DFT results

Calculations on Sc3GeSe2 in C2/m with r²SCAN yield a density of 4.89 g/cm³, an energy above competing phases of -19 meV/atom, a cohesive energy of 5.11 eV/atom and a states at Fermi level of 0.32 per eV per atom.
With r²SCAN, we obtain for the (110) surface of Y2PdIn in Fm-3m a work function of 3.47 eV.
With r2SCAN+rVV10, we obtain for Nb6CsTe8 in P-3 a volume of 25.3 Å³/atom.
Calculations on AlGa7Gd24O48 in Cm with HSE yield a calculated band gap with spin-orbit coupling of 5.33 eV.